DFT results

compound & space group & functional & result \\
\hline
tetragonal In$_{2}$GeS & I$\bar{4}$2d, tetragonal & HSE06 & calculated minimum direct energy gap 0.59 eV; calculated density 4.98 g/cm3; signed distance to the hull of all other phases (positive above) 37 meV atom⁻¹ \\
monoclinic lutetium hafnate & C2/m, monoclinic & r2SCAN & average volume per atom 16 Å³/atom \\